DFT results

compound & case & functional & Si-Si Wiberg bond order (bond to the leaving group) & intrinsic atomic orbital charge on the central Si [e] & intrinsic atomic orbital charge on the leaving Si [e] \\
\hline
second intermediate in the aqueous oxidation of the Si-Si bond of Si(OH)3-SiH2CH3 (a cluster model of carbon-doped silicon) by peracetic acid & 3 further explicit waters, etchant at 1 mol/L, multistep oxidation; at this point: adduct & ωB97M-V/SMD//B3LYP-D4 & 0.85 & 1.49 & 0.53 \\